At the PBEsol + Boltzmann transport with a constant relaxation time level, monoclinic BaSb₃ in C2/m (r2SCAN structure, axes c < b < a) (remark: the same calculation in r2SCAN missed its lab check on Hall coefficients for a constant mean free path; without dispersion, so weakly bound layers or chains may lie too far apart; the mean Hall coefficient's sign depends on the scattering that is assumed; so anisotropic that a polycrystal's value can lie far from the mean) shows an orientationally averaged weak-field ordinary Hall coefficient at 295 K of 7.38 ×10⁻¹⁰ m³/C.